r2SCAN+rVV10 gives Br2Ga2Hg3Te5 [P1] a density of 6.44 g/cm³, an energy above competing phases of 34 meV/atom and a cohesive energy of 2.36 eV/atom. DFT-r2SCAN gives ReAlSi [Cmcm] a density of 9.94 g/cm³, an energy above competing phases of 49 meV/atom and a cohesive energy of 5.69 eV/atom. r2SCAN+rVV10 gives Br2ClIPb2 [Pmn21] a density of 6.66 g/cm³, an energy above competing phases of 12 meV/atom and a cohesive energy of 3.06 eV/atom. DFT-r2SCAN gives PbTe2 [P3m1] a density of 7.38 g/cm³, an energy above competing phases of 63 meV/atom and a cohesive energy of 2.73 eV/atom. DFT-r2SCAN gives Cd2ErIn [Cmcm] a density of 9.12 g/cm³ and a states at Fermi level of 0.398 per eV per atom. DFT-r2SCAN predicts that IrLi2Pd [R-3m] has a density of 9.71 g/cm³, an energy above competing phases of 28 meV/atom, a cohesive energy of 3.91 eV/atom and a states at Fermi level of 0.53 per eV per atom. DFT-r2SCAN gives CeLa2O5 [R-3m] a density of 6.76 g/cm³, an energy above competing phases of 10 meV/atom and a cohesive energy of 6.94 eV/atom. DFT-r2SCAN predicts that Bi2MoO6 [Aea2] has a density of 7.99 g/cm³, an energy above competing phases of -22 meV/atom and a cohesive energy of 4.77 eV/atom. Measurements on Bi2MoO6 (γ, koechlinite, Pca21) find a density of 8.26 g/cm³ (pycnometry). DFT-r2SCAN gives antiperovskite CInY3 a density of 5.49 g/cm³, an energy above competing phases of -96 meV/atom, a cohesive energy of 5.17 eV/atom and a states at Fermi level of 0.07 per eV per atom. DFT-r2SCAN predicts that AuCu3-type Sn3Th has a density of 9.15 g/cm³, an energy above competing phases of 19 meV/atom, a cohesive energy of 4.35 eV/atom and a states at Fermi level of 0.69 per eV per atom. Experiment gives Sn3Th (Pm-3m) a density of 9.3 g/cm³ (L12, 298 K, X-ray powder diffraction). r2SCAN+D4 predicts that NH2Cl [P21] has a density of 1.47 g/cm³ and an energy above competing phases of 443 meV/atom. DFT-PBEsol gives GeIr3Mg2 [R-3m] a density of 12.12 g/cm³ and a states at Fermi level of 0.87 per eV per atom. DFT-r2SCAN predicts that Cs3GaO6W [P1] (spin-restricted) has a density of 4.66 g/cm³ and a cohesive energy of 4.91 eV/atom. r2SCAN+rVV10 predicts that AsIMg2 [P3m1] has a density of 3.94 g/cm³, an energy above competing phases of 46 meV/atom and a cohesive energy of 2.94 eV/atom. DFT-r2SCAN predicts that Hf3Ir [I-42m] has a density of 15.03 g/cm³, an energy above competing phases of 28 meV/atom, a cohesive energy of 7.13 eV/atom and a states at Fermi level of 0.95 per eV per atom. DFT-r2SCAN predicts that B4Li5V [R-3m] has a density of 1.65 g/cm³, an energy above competing phases of -1 meV/atom, a cohesive energy of 4.07 eV/atom and a states at Fermi level of 0.26 per eV per atom.